{"compound": "Rb2TiSe3", "space_group": "Cmcm", "method": "r2SCAN+rVV10", "quadrupole coupling size (Ti) [MHz]": 7.71, "highest NQR line (Ti) [MHz]": 1.61}
{"compound": "V2Mo6Al", "space_group": "C2/m", "method": "DFT (r2SCAN)", "quadrupole coupling size (Al) [MHz]": 1.58, "highest NQR line (Al) [MHz]": 0.424}
{"compound": "In2BiSb", "space_group": "P-4m2", "method": "r2SCAN+rVV10", "quadrupole coupling size (Bi) [MHz]": 11.3, "highest NQR line (Bi) [MHz]": 1.88, "field gradient Vzz (Sb) [×10²¹ V/m²]": -0.64, "field gradient's asymmetry (Sb)": 0.00, "quadrupole coupling size (Sb) [MHz]": 8.39, "highest NQR line (Sb) [MHz]": 2.52}
{"compound": "MnF2·2H2O", "space_group": "C2/m", "method": "r2SCAN+U+rVV10", "quadrupole coupling size (O) [MHz]": 9.09, "highest NQR line (O) [MHz]": 2.55, "field gradient Vzz (H) [×10²¹ V/m²]": 3.49, "field gradient's asymmetry (H)": 0.14, "quadrupole coupling size (H) [MHz]": 0.241, "highest NQR line (H) [MHz]": 0.189}
{"compound": "CsCaGaTe3", "space_group": "Cmcm", "method": "r2SCAN+rVV10", "quadrupole coupling size (Ca) [MHz]": 1.05, "highest NQR line (Ca) [MHz]": 0.221, "field gradient Vzz (Ga) [×10²¹ V/m²]": -6.90, "field gradient's asymmetry (Ga)": 0.50, "quadrupole coupling size (Ga) [MHz]": 28.5, "highest NQR line (Ga) [MHz]": 14.9}
{"compound": "SrNiSi", "space_group": "Pnma", "method": "DFT (r2SCAN)", "quadrupole coupling size (Ni) [MHz]": 12.4, "highest NQR line (Ni) [MHz]": 6.71, "field gradient Vzz (Si) [×10²¹ V/m²]": -4.93, "field gradient's asymmetry (Si)": 0.81}
{"compound": "Ba6Pt2S", "space_group": "R-3", "method": "DFT (r2SCAN)", "quadrupole coupling size (S) [MHz]": 2.32, "highest NQR line (S) [MHz]": 1.16}
{"compound": "SrPd2Al5", "space_group": "Immm", "method": "DFT (r2SCAN)", "quadrupole coupling size (Pd) [MHz]": 12.6, "highest NQR line (Pd) [MHz]": 3.61}
{"compound": "BaScBi2", "space_group": "C2/m", "method": "r2SCAN+rVV10", "quadrupole coupling size (Sc) [MHz]": 8.34, "highest NQR line (Sc) [MHz]": 1.69}
{"compound": "La4CoPd", "space_group": "C2/c", "method": "DFT (r2SCAN)", "quadrupole coupling size (Pd) [MHz]": 199, "highest NQR line (Pd) [MHz]": 55.7}
{"compound": "Rb2PdBr2Cl2", "space_group": "Pmm2", "method": "r2SCAN+rVV10", "quadrupole coupling size (Cl) [MHz]": 33.0, "highest NQR line (Cl) [MHz]": 16.6}
{"compound": "Ti8CrBi2", "space_group": "Immm", "method": "DFT (r2SCAN)", "quadrupole coupling size (Bi) [MHz]": 105, "highest NQR line (Bi) [MHz]": 16.3}
{"compound": "Sr2CaZn", "space_group": "P4/mmm", "method": "DFT (r2SCAN)", "quadrupole coupling size (Ca) [MHz]": 0.147, "highest NQR line (Ca) [MHz]": 0.031, "field gradient Vzz (Zn) [×10²¹ V/m²]": 0.42, "field gradient's asymmetry (Zn)": 0.00, "quadrupole coupling size (Zn) [MHz]": 1.24, "highest NQR line (Zn) [MHz]": 0.373}
{"compound": "SrAg4Bi2", "space_group": "R-3m", "method": "DFT (r2SCAN)", "quadrupole coupling size (Bi) [MHz]": 89.0, "highest NQR line (Bi) [MHz]": 14.8}
{"compound": "Sc4NiBi2", "space_group": "I4/mcm", "method": "DFT (r2SCAN)", "quadrupole coupling size (Ni) [MHz]": 20.6, "highest NQR line (Ni) [MHz]": 10.3, "field gradient Vzz (Bi) [×10²¹ V/m²]": 21.2, "field gradient's asymmetry (Bi)": 0.06, "quadrupole coupling size (Bi) [MHz]": 217, "highest NQR line (Bi) [MHz]": 36.1}
{"compound": "Rb3NaIrO6", "space_group": "R-3c", "method": "DFT (r2SCAN)", "quadrupole coupling size (Na) [MHz]": 4.22, "highest NQR line (Na) [MHz]": 2.11, "field gradient Vzz (O) [×10²¹ V/m²]": -5.22, "field gradient's asymmetry (O)": 0.96, "quadrupole coupling size (O) [MHz]": 3.23, "highest NQR line (O) [MHz]": 0.860}
{"compound": "Ca2Pd2In", "space_group": "Cmmm", "method": "DFT (r2SCAN)", "quadrupole coupling size (Pd) [MHz]": 139, "highest NQR line (Pd) [MHz]": 38.2, "field gradient Vzz (In) [×10²¹ V/m²]": -20.7, "field gradient's asymmetry (In)": 0.05, "quadrupole coupling size (In) [MHz]": 387, "highest NQR line (In) [MHz]": 64.4}
{"compound": "Sr2CaCu4O8", "space_group": "Cmmm", "method": "DFT (r2SCAN)", "quadrupole coupling size (Ca) [MHz]": 2.09, "highest NQR line (Ca) [MHz]": 0.447}
{"compound": "NaMnZr2F11", "space_group": "C2/m", "method": "r2SCAN+U", "quadrupole coupling size (Mn) [MHz]": 6.90, "highest NQR line (Mn) [MHz]": 1.87, "field gradient Vzz (Zr) [×10²¹ V/m²]": 7.19, "field gradient's asymmetry (Zr)": 0.71, "quadrupole coupling size (Zr) [MHz]": 30.6, "highest NQR line (Zr) [MHz]": 8.49}
{"compound": "SrCr(AsO4)2", "space_group": "C2/m", "method": "r2SCAN+U", "quadrupole coupling size (Cr) [MHz]": 26.2, "highest NQR line (Cr) [MHz]": 14.4, "field gradient Vzz (As) [×10²¹ V/m²]": -6.98, "field gradient's asymmetry (As)": 0.57, "quadrupole coupling size (As) [MHz]": 52.5, "highest NQR line (As) [MHz]": 27.6}
{"compound": "SrBiF7", "space_group": "P21/m", "method": "DFT (r2SCAN)", "quadrupole coupling size (Bi) [MHz]": 36.6, "highest NQR line (Bi) [MHz]": 6.00}
{"compound": "La2LuS3", "space_group": "P-3m1", "method": "DFT (r2SCAN)", "quadrupole coupling size (Lu) [MHz]": 182, "highest NQR line (Lu) [MHz]": 39.0}
{"compound": "Ca6MgNi", "space_group": "R-3m", "method": "DFT (r2SCAN)", "quadrupole coupling size (Mg) [MHz]": 1.40, "highest NQR line (Mg) [MHz]": 0.419, "field gradient Vzz (Ni) [×10²¹ V/m²]": 0.73, "field gradient's asymmetry (Ni)": 0.00, "quadrupole coupling size (Ni) [MHz]": 2.87, "highest NQR line (Ni) [MHz]": 1.43}
{"compound": "ordered Hf0.5Ti0.5Si2", "space_group": "Amm2", "method": "DFT (r2SCAN)", "quadrupole coupling size (Ti) [MHz]": 4.63, "highest NQR line (Ti) [MHz]": 0.974}
{"compound": "KLiInCl3", "space_group": "P21/m", "method": "r2SCAN+rVV10", "quadrupole coupling size (Li) [MHz]": 0.062, "highest NQR line (Li) [MHz]": 0.032, "field gradient Vzz (In) [×10²¹ V/m²]": -8.76, "field gradient's asymmetry (In)": 0.18, "quadrupole coupling size (In) [MHz]": 164, "highest NQR line (In) [MHz]": 27.2}
{"compound": "LaBiAl2O6", "space_group": "Imm2", "method": "DFT (r2SCAN)", "quadrupole coupling size (Bi) [MHz]": 152, "highest NQR line (Bi) [MHz]": 23.3, "field gradient Vzz (Al) [×10²¹ V/m²]": -0.52, "field gradient's asymmetry (Al)": 0.16, "quadrupole coupling size (Al) [MHz]": 1.84, "highest NQR line (Al) [MHz]": 0.548}
{"compound": "MgCuAu2", "space_group": "P4/mmm", "method": "DFT (r2SCAN)", "quadrupole coupling size (Cu) [MHz]": 6.34, "highest NQR line (Cu) [MHz]": 3.17}
{"compound": "V3GeN", "space_group": "Cmcm", "method": "DFT (r2SCAN)", "quadrupole coupling size (N) [MHz]": 0.596, "highest NQR line (N) [MHz]": 0.528}
{"compound": "LaY3Ga4", "space_group": "P4/mmm", "method": "DFT (r2SCAN)", "quadrupole coupling size (Ga) [MHz]": 1.78, "highest NQR line (Ga) [MHz]": 0.951}
{"compound": "Sr4Bi2O", "space_group": "I4/mmm", "method": "r2SCAN+rVV10", "quadrupole coupling size (O) [MHz]": 2.48, "highest NQR line (O) [MHz]": 0.744}
{"compound": "Hf2CuAs3", "space_group": "P-4m2", "method": "DFT (r2SCAN)", "quadrupole coupling size (Cu) [MHz]": 27.5, "highest NQR line (Cu) [MHz]": 13.7}
{"compound": "NiHfF6", "space_group": "R-3", "method": "r2SCAN+U", "quadrupole coupling size (Hf) [MHz]": 128, "highest NQR line (Hf) [MHz]": 27.4, "field gradient Vzz (F) [×10²¹ V/m²]": 7.85, "field gradient's asymmetry (F)": 0.14}